Simulation summary

| Compound | Space group | Functional | Result |
|---|---|---|---|
| Ta4Mo3Pt | Pmmm | r²SCAN | Ta 5d orbital occupancy per atom 3.8; normalized first moment of the occupied Ta 5d projected density of states about E_F -2.55 eV; Mo 4d orbital occupancy per atom 5.4; normalized first moment of the occupied Mo 4d projected density of states about E_F -2.21 eV; Pt 5d orbital occupancy per atom 8.7; normalized first moment of the occupied Pt 5d projected density of states about E_F -4.67 eV |
| Ag2InAlTe4 | I-4 | r²SCAN+rVV10 shifted to the HSE06 gap | calculated absorption threshold measured from the band-gap energy 0.10 eV; lowest photon energy with direct absorption coefficient α_dir ≥ 10 μm⁻¹ 2.38 eV; absorption coefficient at 589 nm from direct transitions 5.0 per μm; limiting efficiency of a 0.5-micrometre-thick solar cell based on the direct absorption spectrum 28.2 % |
| CsUTiSe5 | Pmma | r²SCAN+rVV10 | density of states at the Fermi energy including spin-orbit interaction 0.42 per eV per atom |
| InSiPo | R-3m | r²SCAN+rVV10 | E above hull 132 meV atom⁻¹; atomization energy per atom 3.37 eV/atom; mass density 6.27 g/cc; ΔE_f with SOC -0.014 eV/atom |